Computed values

Formula; Symmetry; Case; Method; Calculated band gap [eV]; lab value
BiGaO3; Pmc21; (010) surface, 11.8 Å film; HISS; 2.8; -
monoclinic SrAs2F8; C2/m, No. 12; -; HSE06+D3(BJ); 6.6; -
monoclinic WMg4Te3O16; C2, No. 5; -; hybrid DFT (HSE06); 4.3; -
rhombohedral ordered Hf1.5Zr0.5CN (11-20); R3m, No. 160; 6.5 Å thick film; HISS; 0.0; -
Zn3Au2Ni; -; (101)-cut slab, ≈9-Å-thick layer, indices in the ordered crystal's lattice basis; hybrid DFT (HSE06); 0.0; -
orthorhombic TiNi (010); Pnma, No. 62; 8.1 Å thick film; hybrid DFT (HSE06); 0.0; bulk TiNi (phase not stated): band gap = 0 eV (metallic, no gap)
monoclinic ordered WSe1.5Te0.5; P2/m, No. 10; -; HSE06+D3(BJ); 1.3; -
orthorhombic SnCu5 (100); Cmmm, No. 65; 5.7 Å thick film; HSE03; 0.0; bulk SnCu5 (phase not stated): band gap = 0 eV (metallic, no gap)
tetragonal Mo5Nb4Ti (110); P4/mmm, No. 123; 4.5 Å thick film; hybrid DFT (HSE06); 0.0; -
CuBaGe3; -; (100)-cut slab, ca. 9 Å thick, in the ordered crystal's own setting, outermost Cu sites occupied by Pt; DFT (PBEsol); 0.0; -
rhombohedral Co6V7 (10-11); R-3m, No. 166; 11.9 Å thick film; hybrid DFT (HSE06); 0.0; -
monoclinic AlIn2PSb2; Pm, No. 6; -; hybrid DFT (HSE06); 0.5; -
Al2Ni2CoTi; -; (010)-cut slab, ca. 12 Å thick, in the ordered crystal's own setting, outermost Al sites occupied by Ge; MS1; 0.0; -
SrS3; P-421m; -; GW (G₀W₀@r2SCAN); 3.0; -
monoclinic ordered Ta0.25Nb1.75N3; Pm, No. 6; -; hybrid DFT (HSE06); 0.0; -
4H-cadmium bromide; -; -; HSE12s; 4.2; CdBr2 (R-3m): band gap = 4.5 eV